r²SCAN run on TiGaSn (P1) finished: heat of formation = -0.26 eV/atom
r2SCAN+rVV10 run on Ti2SnO6 (P2/c) finished: calculated minimum direct energy gap = 3.16 eV
HSE run on CuFeSc2O5 (P-6m2) finished: heat of formation = -2.64 eV/atom
PBEsol against the same mixture relaxed again run on orthorhombic Co2Si, compare: mixture finished: ΔE vs. competing-phase mixture (PBEsol) = -94 meV/atom
r2SCAN+U run on SrCo6O11 (P63/mmc) finished: density = 5.94 g/cm3, signed distance to the hull of all other phases (positive above) = 40 meV/atom
r2SCAN+rVV10 run on 1T-ZrS2(0001) slab finished: specific surface energy = 0.16 J m-2
r²SCAN run on ReMn2AlC(1 1 1) slab (P4/mmm) finished: vacuum work function = 4.94 eV
HSE06+D3 run on Fe2(S2)(SO4)2·22H2O (P-1) (remark: the magnetic order is undecided) finished: magnetization M = 0.00 Bohr magnetons per atom
r2SCAN+rVV10 run on SmAgUO5 (P21/c) (remark: 4f moments left out) finished: magnetization M = 0.00 Bohr magnetons per atom
r²SCAN run on Os2TaAl(2 1 1) slab (Fm-3m) finished: specific surface energy = 3.53 J m-2
r2SCAN+rVV10 run on Cr2Sn2S5 (Pc) (remark: the magnetic order is undecided) finished: max. atomic moment = 2.77 μ_B, magnetic polarization J = 0.38 T, FM stabilisation energy against the most favourable competing order = 0.0 meV per magnetic atom
r2SCAN+rVV10 run on cristobalite-type BAsO4 finished: heat of formation = -1.87 eV/atom
HSE run on BiFeO3 (Cc) finished: average altermagnetic spin splitting (HSE06) = 0.035 eV
r2SCAN+D4 run on Te (R-3m) finished: density = 6.63 g/cm3, DOS at the Fermi level = 0.541 per eV per atom [lab value: Te (rhombic): density = 6.24 g/cm³ (293 K)]
r2SCAN+U run on Tl2NiGeO5 (P-1) finished: max. atomic moment = 1.67 μ_B
r2SCAN+rVV10 run on PbMgCd4O2(OH)6F4 (Pm) finished: cell volume per atom = 10.8 Å³ per atom
r²SCAN run on Be15SiB2C6 (Imm2) finished: heat of formation = -0.17 eV/atom
r²SCAN run on thiospinel CuTi2S4 finished: density = 3.84 g/cm3, signed distance to the hull of all other phases (positive above) = -25 meV/atom, atomization energy per atom = 4.94 eV/atom, DOS at the Fermi level = 0.46 per eV per atom
the RPA on the bulk modulus (on r2SCAN's orbitals) run on Nb3N (C2221) finished: bulk modulus in the random-phase approximation = 228 GPa
r2SCAN+U run on VOF (P21/c) finished: density = 4.68 g/cm3 [lab value: VOF (rutile, P42/mnm): density = 4.46 g/cm³ (directly observed density)]
r2SCAN+rVV10 run on Bi2ZrO5 (P-4) finished: cell volume per atom = 15.0 Å³ per atom
r2SCAN+U run on Mn3Fe3Sc4Ga2O18 (Cm) (remark: the magnetic order is undecided) finished: max. atomic moment = 3.83 μ_B, magnetic polarization J = 0.32 T, FM stabilisation energy against the most favourable competing order = -89 meV per magnetic atom
r²SCAN run on HfTi3Fe2Pd3Sn4 (P42mc) finished: cell volume per atom = 18.6 Å³ per atom
HSE run on CrWN2 (Cmcm) finished: calculated minimum direct energy gap = 0.34 eV